Within r2SCAN meta-GGA, orthorhombic calcium sulfosilicate (space group #62) is found to have a one-dimensional rms displacement of Ca atoms at 298 K of 0.087 angstrom, a one-dimensional rms displacement of Si atoms at 298 K of 0.072 angstrom, a one-dimensional rms displacement of S atoms at 298 K of 0.103 angstrom and a one-dimensional rms displacement of O atoms at 298 K of 0.111 angstrom.
Within r2SCAN meta-GGA, KV5S8 (space group Cm) is found to have a one-dimensional rms displacement of K atoms at 298 K of 0.150 angstrom, a one-dimensional rms displacement of V atoms at 298 K of 0.081 angstrom and a one-dimensional rms displacement of S atoms at 298 K of 0.081 angstrom.
Within r²SCAN+rVV10, monoclinic CrSb2S6 (space group #12) is found to have a one-dimensional rms displacement of Cr atoms at 298 K of 0.084 angstrom, a one-dimensional rms displacement of Sb atoms at 298 K of 0.094 angstrom and a one-dimensional rms displacement of S atoms at 298 K of 0.099 angstrom.
Within r2SCAN meta-GGA, stannite Cu2HgGeS4 is found to have a one-dimensional rms displacement of Cu atoms at 298 K of 0.130 angstrom, a one-dimensional rms displacement of Hg atoms at 298 K of 0.141 angstrom, a one-dimensional rms displacement of Ge atoms at 298 K of 0.088 angstrom and a one-dimensional rms displacement of S atoms at 298 K of 0.099 angstrom.
Within r2SCAN meta-GGA, Tb(SeO3)Cl (space group Pnma) is found to have a one-dimensional rms displacement of Tb atoms at 298 K of 0.090 angstrom, a one-dimensional rms displacement of Se atoms at 298 K of 0.100 angstrom, a one-dimensional rms displacement of Cl atoms at 298 K of 0.153 angstrom and a one-dimensional rms displacement of O atoms at 298 K of 0.127 angstrom.
Within r²SCAN+rVV10, orthorhombic PdS2 (space group Pbca) is found to have a one-dimensional rms displacement of Pd atoms at 298 K of 0.103 angstrom and a one-dimensional rms displacement of S atoms at 298 K of 0.102 angstrom.
La4MnSi3O13 (space group P63) was studied in r²SCAN+U, where its one-dimensional rms displacement of La atoms at 298 K equals 0.071 angstrom, its one-dimensional rms displacement of Mn atoms at 298 K equals 0.086 angstrom, its one-dimensional rms displacement of Si atoms at 298 K equals 0.067 angstrom and its one-dimensional rms displacement of O atoms at 298 K equals 0.092 angstrom.
Within r²SCAN+U, cubic perovskite potassium nickel trifluoride is found to have a one-dimensional rms displacement of K atoms at 298 K of 0.112 angstrom, a one-dimensional rms displacement of Ni atoms at 298 K of 0.069 angstrom and a one-dimensional rms displacement of F atoms at 298 K of 0.111 angstrom.
tetragonal SrTe2 (space group #140) was studied in r²SCAN+rVV10, where its one-dimensional rms displacement of Sr atoms at 298 K equals 0.114 angstrom and its one-dimensional rms displacement of Te atoms at 298 K equals 0.115 angstrom.
monoclinic Cu2Ga2SeS3 (space group #5) was studied in r2SCAN meta-GGA, where its one-dimensional rms displacement of Cu atoms at 298 K equals 0.119 angstrom, its one-dimensional rms displacement of Ga atoms at 298 K equals 0.091 angstrom, its one-dimensional rms displacement of Se atoms at 298 K equals 0.089 angstrom and its one-dimensional rms displacement of S atoms at 298 K equals 0.089 angstrom.
Within r²SCAN+rVV10, orthorhombic La3MnS6 (space group #36) is found to have a one-dimensional rms displacement of La atoms at 298 K of 0.103 angstrom, a one-dimensional rms displacement of Mn atoms at 298 K of 0.113 angstrom and a one-dimensional rms displacement of S atoms at 298 K of 0.115 angstrom.
Within r²SCAN+U+rVV10, γ-iron oxyhydroxide (space group #36) is found to have a one-dimensional rms displacement of Fe atoms at 298 K of 0.072 angstrom, a one-dimensional rms displacement of O atoms at 298 K of 0.081 angstrom and a one-dimensional rms displacement of H atoms at 298 K of 0.138 angstrom.
Within r2SCAN meta-GGA, shandite-type Co3InSnS2 is found to have a one-dimensional rms displacement of Co atoms at 298 K of 0.072 angstrom, a one-dimensional rms displacement of In atoms at 298 K of 0.087 angstrom, a one-dimensional rms displacement of Sn atoms at 298 K of 0.096 angstrom and a one-dimensional rms displacement of S atoms at 298 K of 0.072 angstrom.
rock-salt scandium monoselenide was studied in r2SCAN meta-GGA, where its one-dimensional rms displacement of Sc atoms at 298 K equals 0.115 angstrom and its one-dimensional rms displacement of Se atoms at 298 K equals 0.085 angstrom.
monoclinic Tb(SO4)F·H2O (space group #14) was studied in r2SCAN meta-GGA, where its one-dimensional rms displacement of Tb atoms at 298 K equals 0.078 angstrom, its one-dimensional rms displacement of H atoms at 298 K equals 0.196 angstrom, its one-dimensional rms displacement of S atoms at 298 K equals 0.074 angstrom, its one-dimensional rms displacement of O atoms at 298 K equals 0.107 angstrom and its one-dimensional rms displacement of F atoms at 298 K equals 0.099 angstrom.
Within r2SCAN meta-GGA, monoclinic Ba2MoO3F4 (space group #9) is found to have a one-dimensional rms displacement of Ba atoms at 298 K of 0.098 angstrom, a one-dimensional rms displacement of Mo atoms at 298 K of 0.080 angstrom, a one-dimensional rms displacement of O atoms at 298 K of 0.113 angstrom and a one-dimensional rms displacement of F atoms at 298 K of 0.124 angstrom.